Ge3Ir2 (C2/c) was studied in PET-OMat-S (machine-learned potential), where its formation energy equals -0.29 eV/atom.
Sn4Ti6Zr (R-3m) was studied in GGA-PBEsol, where its formation energy equals -0.47 eV/atom.
Al2B3In3P8 (P222) ((010) in-plane biaxial strain of +2%) was studied in MS2, where its electron effective mass equals 0.31 m_e.
Cd4Se2SnTe3 (R-3m) was studied in PET-OMat-S (machine-learned potential), where its bulk modulus equals 46 GPa.
Ag3P11 (Cm) ((100) in-plane biaxial strain of +2%) was studied in r²SCAN, where its median energy of the optical transitions equals 4.198 eV, its energy relative to the unstrained cell equals 5.781 meV/atom and its mean in-plane stress, positive in tension equals 2.247 GPa.
Within WC, CuFPbSe (P4/nmm) is found to have an electron effective mass of 0.29 m_e.
Within SevenNet-l3i5 (machine-learned potential), bixbyite In2O3 (Ia-3) (+1.5% biaxial strain in the (111) plane, other dimensions held) is found to have an energy relative to the unstrained cell of 5.855 meV/atom and a mean in-plane stress, positive in tension of 4.408 GPa.
C18H10S2 (P21/c) was studied in HSE06+D3(BJ), where its calculated band gap equals 3.02 eV.
Within HSE06+D3(BJ), C6H12CuN2O8 (P-1) is found to have a largest spin moment on one atom of 0.762 μB.
Within r²SCAN, palladium disulfide (Pnnm) is found to have a density of states within about 0.2 eV of the Fermi level of 0.522 states/eV per atom.
MoNbTe4 (P-3m1) (under biaxial strain of +2% in the (0001) plane, other dimensions fixed) was studied in rev-vdW-DF2, where its density of states within about 0.4 eV of the Fermi level equals 0.468 states/eV per atom and its mean in-plane stress, positive in tension equals 2.663 GPa.
Within PET-OMAD-S (machine-learned potential), SrCuGe3 (I4mm) is found to have a bulk modulus of 67 GPa.